Simulation summary

* Cs3Ba2As2I in C2/c, #15: GGA-PBE cell volume per atom 56.1 Å³ per atom
* Na2C2 in Immm: G0W0 from r²SCAN minimum direct G0W0 band gap (r2SCAN starting point) 6.30 eV, difference between the direct and fundamental band gaps (G0W0 from r2SCAN) 0.05 eV
* MgPdBr6 in Pnn2, #34: r²SCAN+rVV10 mass per unit volume 4.72 g cm⁻³, E_compound − E_competing phases 31 meV atom⁻¹, cohesive energy (E_coh) 2.69 eV/atom
* SbBr5 in P63/mmc: optB86b-vdW calculated electronic band gap 0.06 eV